orthorhombic Ru$_5$Sc$_6$Si (100) surface [Cmmm], outermost layer Ru5Sc6Si, subsurface Ru5Sc6Si | r2SCAN meta-GGA | isotropic part of the surface stress tensor (positive for tension) 2.4 N/m
tetragonal Cu$_3$Y$_5$ (101) surface [P4/mmm], outermost layer a half layer of Cu, subsurface Cu and Y | r2SCAN meta-GGA | isotropic part of the surface stress tensor (positive for tension) 0.9 N/m
Sc2IrPt [P4/mmm], (100) surface, ending in half a plane of Sc over IrPt | r2SCAN meta-GGA | isotropic part of the surface stress tensor (positive for tension) 3.2 N/m
monoclinic Ti$_6$C$_3$N$_2$ (131) surface [C2/m], outermost layer Ti$_6$C$_3$N$_2$, subsurface Ti$_6$C$_3$N$_2$ | r2SCAN meta-GGA | isotropic part of the surface stress tensor (positive for tension) 3.6 N/m
purple plague (AuAl2) [Fm-3m], (111) surface, ending in Al over Au | r2SCAN meta-GGA | isotropic part of the surface stress tensor (positive for tension) 0.5 N/m
monoclinic AuLa$_2$P$_2$O (010) surface [C2/m], outermost layer AuLa2P2O, subsurface AuLa2P2O | r2SCAN meta-GGA | isotropic part of the surface stress tensor (positive for tension) 0.5 N/m
tetragonal CoSr$_2$N$_2$ (001) surface [I4/mmm], outermost layer Sr, subsurface N | r2SCAN meta-GGA | isotropic part of the surface stress tensor (positive for tension) 2.3 N/m
Ga2Te5 [I4/m], (101) surface, ending in Te over Ga | r2SCAN+rVV10 | isotropic part of the surface stress tensor (positive for tension) -0.1 N/m
hexagonal Sb$_2$Te (01$\bar{1}$1) surface [P$\bar{3}$m1], outermost layer Te, subsurface Sb | r2SCAN+rVV10 | isotropic part of the surface stress tensor (positive for tension) 0.4 N/m
Ca2MnO4 [I41/acd], (001) surface, ending in O over Ca | r2SCAN+U | isotropic part of the surface stress tensor (positive for tension) 2.1 N/m
orthorhombic Ti$_4$MgN$_5$ (001) surface [Immm], outermost layer a half layer of MgN, subsurface TiN | r2SCAN meta-GGA | isotropic part of the surface stress tensor (positive for tension) 1.6 N/m
Nb2Te3 [C2/m], (100) surface, ending in Te over 2 Te | r2SCAN+rVV10 | isotropic part of the surface stress tensor (positive for tension) 1.1 N/m
monoclinic IrMgLa$_2$O$_6$ (11$\bar{3}$) surface [P2$_1$/c], outermost layer O, subsurface 3 O | r2SCAN meta-GGA | isotropic part of the surface stress tensor (positive for tension) 1.3 N/m
Cu2HgSiTe3Se [Cm], (010) surface, ending in CuTe over HgSiTeSe | r2SCAN+rVV10 | isotropic part of the surface stress tensor (positive for tension) 0.2 N/m
monoclinic La$_5$B$_2$N$_6$ (010) surface [C2/m], outermost layer La$_5$B$_2$N$_6$, subsurface La$_5$B$_2$N$_6$ | r2SCAN meta-GGA | isotropic part of the surface stress tensor (positive for tension) 0.2 N/m
orthorhombic Mo$_2$C (111) surface [Pbcn], outermost layer Mo, subsurface Mo, Mo and 2 C | r2SCAN meta-GGA | isotropic part of the surface stress tensor (positive for tension) 2.0 N/m
tetragonal Fe$_2$CaP$_2$ (103) surface [I4/mmm], outermost layer Fe, subsurface P | r2SCAN meta-GGA | isotropic part of the surface stress tensor (positive for tension) 0.9 N/m
monoclinic SnBa$_2$Te$_2$Se$_2$ (010) surface [P2$_1$/m], outermost layer Se, subsurface Ba$_2$SnTe$_2$ | r2SCAN+rVV10 | isotropic part of the surface stress tensor (positive for tension) 0.0 N/m
cubic SnCu$_3$ (111) surface [Pm$\bar{3}$m], outermost layer SnCu3, subsurface SnCu3 | r2SCAN meta-GGA | isotropic part of the surface stress tensor (positive for tension) 3.2 N/m
cubic ZnAg$_2$Mg (110) surface [Fm$\bar{3}$m], outermost layer ZnAg2Mg, subsurface ZnAg2Mg | r2SCAN meta-GGA | isotropic part of the surface stress tensor (positive for tension) 1.3 N/m
monoclinic Cu$_4$Y$_4$K$_2$Se$_9$ (20$\bar{1}$) surface [C2/m], outermost layer K, subsurface a half layer of Se, Se, Cu and YCu | r2SCAN meta-GGA | isotropic part of the surface stress tensor (positive for tension) -0.1 N/m
orthorhombic Ge$_4$Se$_3$S (110) surface [Pmn2$_1$], outermost layer Se, subsurface Ge | r2SCAN meta-GGA | isotropic part of the surface stress tensor (positive for tension) 0.4 N/m
LaPd3S4 [Pm-3n], (211) surface, ending in half a plane of S over Pd | r2SCAN meta-GGA | isotropic part of the surface stress tensor (positive for tension) 0.9 N/m
marcasite-type CuSe$_2$ (100) surface, outermost layer Se, subsurface Cu | r2SCAN meta-GGA | isotropic part of the surface stress tensor (positive for tension) 1.1 N/m